Computed values

When ordered Ge₀.₇₅Si₀.₂₅ (P3m1) (biaxial ε∥ = -0.75%, (0001) plane) is calculated with r²SCAN, the length of lattice vector a is 3.926 Å, the lattice constant c is 13.02 Å, the volumetric mass density is 4.702 g/cm³, the ⟨dNN⟩ is 2.404 Å, the shortest bond length from Si to its first coordination sphere is 2.389 Å and the d_max from Si to its first coordination shell is 2.412 Å.
We ran PBE on ordered Ge₀.₇₅Si₀.₂₅O₂ (Cmmm) (biaxial ε∥ = +0.5%, (001) plane) and found that its volume per atom is 9.4 Å3/atom.
When super-Cmcm indium monoantimonide (uniaxial [001] strain of +1.6%, laterally clamped) is calculated with PBEsol, the electronic DOS in a window of about ±0.4 eV centered on the Fermi energy is 0.382 states/eV per atom, the E(ε) − E(0) is 1.628 meV atom⁻¹ and the uniaxial stress (tension positive) is 1.079 GPa.
When MgMnSSe (R3m) is calculated with PBEsol (remark: not the ground state), the formation enthalpy is -0.83 eV/atom.